DFT results

formula	case	functional	remark	result
initially bare TiN(111), ending in Ti, after replacing 3.2 N per nm² by 3 Cl each	removal of one surface atom as Ti(g), periodic surface cell, 0.93 nm² in area	rev-vdW-DF2//r2SCAN+rVV10	not checked against measurements; an upper bound; r2SCAN+rVV10's magnetism here may be an artefact	energy of removal at the most favourable site found, using surface ligands where any are needed 7.19 eV
Al–As pair (neutral atoms, isolated)	spin treatment: unrestricted, state: lowest found	scalar-relativistic r2SCAN	-	number of excess majority-spin electrons at a distance of 1.8 Å 0.00; number of excess majority-spin electrons at a distance of 2 Å 2; number of excess majority-spin electrons at a distance of 2.2 Å 2